Computed values

the gas-phase abstraction Rh(C2H4)2(acac) + NH2 → Rh(CH3C(O)CHC(CH2)O)(C2H4)2 + NH3 (acac: acetylacetonate) was studied in transition-state theory with Eckart tunneling on ωB97M-V//ωB97X-D3(BJ) (remark: not checked against measurements), where its log10 of the rate constant in cm³ molecule⁻¹ s⁻¹ (100 °C, high-pressure limit) equals -16.4, its log10 of the rate constant in cm³ molecule⁻¹ s⁻¹ (200 °C, high-pressure limit) equals -15.8, its log10 of the rate constant in cm³ molecule⁻¹ s⁻¹ (300 °C, high-pressure limit) equals -15.4 and its log10 of the rate constant in cm³ molecule⁻¹ s⁻¹ (400 °C, high-pressure limit) equals -15.0.

Within LAK on r²SCAN geometries, an O atom (bonded to 1 In and 3 Zn; 3.63 Å from the defect) at an O vacancy (charge +2; the missing O was bonded to 1 In and 3 Zn; nearest metals Zn at 2.1 Å, Zn at 2.1 Å, In at 2.5 Å, Zn at 2.8 Å and In at 3.3 Å) in amorphous In-Zn oxide (In:Zn = 1:3) (remark: such values missed their lab check; a learned potential made the glass) is found to have a quadrupole coupling C_Q of ¹⁷O of -2.50 MHz.